crystal; symmetry; theory; result
Li3Pd2ZnSi2; R3m; r²SCAN; "width of the clear window above the lowest plasmon 0.00 eV; width of the hyperbolic range of photon energy 0.00 eV; chroma C* 44; lightness L* 79; redness a* 22; yellowness b* 38"
scandium cadmium carbide Sc₃CdC; Pm-3m; r²SCAN; "width of the clear window above the lowest plasmon 0.00 eV; width of the hyperbolic range of photon energy 0.00 eV; lightness L* 77; least plasma energy over polarisations 2.48 eV; plasmonic quality −ε1/ε2 at 633 nm 0.00"
barium rhodium oxide Ba₂RhO₄; I4/mmm; r²SCAN; "width of the clear window above the lowest plasmon 0.15 eV; width of the hyperbolic range of photon energy 0.79 eV; chroma C* 9; lightness L* 48; redness a* 8; yellowness b* 3"
Al5Zr19N24; P3m1; r²SCAN; "width of the clear window above the lowest plasmon 0.02 eV; width of the hyperbolic range of photon energy 0.00 eV; chroma C* 23; lightness L* 95; redness a* -6; yellowness b* 22"